Calculated properties

Crystal, Space group, Case, Functional, Remark, Result, measured
SnGeMo₂O₈, Imm2, -, BLYP, not the ground state; doubtful: it includes the strain energy of another functional's geometry, formation energy -1.62 eV/atom, -
V₄C₂As₃P, Pm, -, PBEsol+DMFT, -, calculated band gap 0.00 eV, -
MoMn₂Si (molybdenum manganese silicide), Fm-3m, -, PET-OMAD-S (machine-learned potential), -, shear modulus (Hill average) 110.4 GPa; Young's modulus (Hill average) 290.9 GPa; elastic constant C11 409.6 GPa; elastic constant C12 192.5 GPa; elastic constant C44 111.7 GPa; Poisson's ratio (Hill average) 0.317, -
InGa₃As₄ (indium gallium arsenide), Pm, -, revPBE0, -, calculated smallest direct gap 1.507 eV, "In0.25Ga0.75As (alloy, F-43m): band gap 1.18 eV (film, strained on GaAs, optical measurement)"
MgLaY, I4mm, +3.38% shear strain between [110] and [001], PET-MAD-S 1.6 (machine-learned potential), without LO-TO splitting, highest zone-center phonon frequency 218 cm-1, -
AgTlSSe, I2₁2₁2₁, -, HSE06, -, calculated smallest direct gap 0.198 eV, -
Sr₂Ca₄TeS₅, C2, -, rev-vdW-DF2, doubtful, mean electron effective mass 0.41 m_e, -
LuSb₂O₄Cl, P4/mmm, -, r²SCAN+D3(BJ), -, mean electron effective mass 0.28 m_e, -
PbSnS₂ (lead tin sulfide), R-3m, -, r²SCAN, -, volume 25.6 Å³/atom, -
KLa₂NbO₆ (potassium lanthanum niobium oxide), C2/m, -, HSE06, -, calculated smallest direct gap 5.319 eV, -
Ti₂Pt₂GeSi, R3m, -0.75% [0001] uniaxial strain, PBEsol, -, "energy relative to the unstrained cell 0.729 meV/atom; uniaxial stress, positive in tension -1.753 GPa", -
AgAuSn4, P4/mmm, -, r²SCAN, -, "resistivity times mean free path, ρλ (along c) 9.324 10⁻¹⁶ Ω m²", -
Ba₂Mg₂P₂O, P6₃/mmc, -, PBEsol, -, formation energy -1.48 eV/atom, -
Mo₄S₃Se₂Te₃, P3m1, -, SCAN+rVV10, -, volume 21.2 Å³/atom, -
NaZn₂AlTe₄ (sodium zinc aluminum telluride), I-42m, -, HISS, -, calculated band gap 2.49 eV, -
Sc-Pt-Ni compound Sc₃PtNi₂, P4/mmm, -, r²SCAN+rVV10, -, calculated band gap 0.00 eV, -
Ca₂ZnO₃ (calcium zinc oxide), Pnma, -, r²SCAN, -, calculated band gap 3.65 eV, -
ScBiS₃ (scandium bismuth sulfide), R3c, +1.6% [1-100] uniaxial strain, HSE06, -, "calculated smallest direct gap 2.495 eV; energy relative to the unstrained cell 1.107 meV/atom; uniaxial stress, positive in tension 0.936 GPa", -
Ti₂GaP (titanium gallium phosphide), R-3m, -, PBEsol, -, volume 16.0 Å³/atom, -
HgGaS₂ (mercury gallium sulfide), I4/mcm, -, PBEsol, doubtful: two programs disagree under PBEsol, volume 21.7 Å³/atom, -
Zr-Ir-Pt compound ZrIr₂Pt, P4/mmm, -, LDA, doubtful: it includes the strain energy of another functional's geometry, formation energy -0.83 eV/atom, -
PdTl₂Cl₆ (palladium thallium chloride), Fm-3m, -, r²SCAN, -, lowest optical phonon at the zone centre (negative if imaginary) 30.05 cm⁻¹; birefringence (extraordinary less ordinary index) 0.000, -
MgTiTeO6, P312, -, SevenNet-0 (machine-learned potential), -, formation energy -2.09 eV/atom, -
Mg₆Ga₃Si₂Ge, C2, -, PET-OMat-S (machine-learned potential), -, shear modulus (Hill average) 23.69 GPa; Young's modulus (Hill average) 61.96 GPa; highest zone-centre vibration of the computed cell 313.9 cm⁻¹; energy of mixing from Mg2GaSi and Mg2GaGe in the Amm2 structure 0.806 meV/atom; Poisson's ratio (Hill average) 0.307; longitudinal speed of sound in a polycrystal 5.014 km/s, -